With ωB97X-D3(BJ), we obtain for the reactant complex of the gas-phase protolysis W(NH2)3Br2 + NH3 → W(NH2)4Br + HBr (doublet) a distance between the W and Br atoms whose bond is broken in the reaction of 2.51 Å, a Mayer bond order of the W–Br bond broken in the reaction of 0.89, a distance between the H and N atoms whose bond is broken in the reaction of 1.02 Å, a Mayer bond order of the H–N bond broken in the reaction of 0.95, a distance between the W and N atoms that become bonded in the reaction of 2.35 Å and a W–N Mayer BO (bond made in the reaction) of 0.39.
With ωB97X-D3(BJ), we obtain for the precursor complex in the gas-phase ligand metathesis of WBr5 with Al(CH3)3 giving W(CH3)Br4 and Al(CH3)2Br (multiplicity = 2) a distance between the W and Br atoms whose bond is broken in the reaction of 2.49 Å, a Mayer bond order of the W–Br bond broken in the reaction of 0.89, a distance between the Al and C atoms whose bond is broken in the reaction of 1.97 Å, a Mayer bond order of the Al–C bond broken in the reaction of 1.03, a distance between the W and C atoms that become bonded in the reaction of 4.05 Å and a W–C Mayer BO (bond made in the reaction) of 0.02.
Calculations on the WBr3F2 + HF → WBr2F3 + HBr protolysis transition state in the gas phase (along the doublet reaction coordinate) with ωB97X-D3(BJ) yield a d(W–Br) of the breaking bond of 2.70 Å, a Mayer bond order of the breaking W–Br bond of 0.49, a d(H–F) of the breaking bond of 1.35 Å, a Mayer bond order of the breaking H–F bond of 0.25, a length of the forming W–F bond of 2.04 Å and a Mayer bond order (MBO) of the W–F bond being formed of 0.58.
With ωB97X-D3(BJ), we obtain for the gas-phase reaction WBr3I2 + HI → WBr2I3 + HBr a bond length r(W–Br) (reactant 1, reacting bond) of 2.35 Å, a Mayer bond order (MBO) of the reactive W–Br bond in the first reactant of 1.23, a Hirshfeld partial charge on the W atom of the first reactant of 0.32 e, a reacting H-I bond distance in reactant 2 of 1.61 Å and a H-I Mayer BO (reacting bond, reactant 2) of 0.99.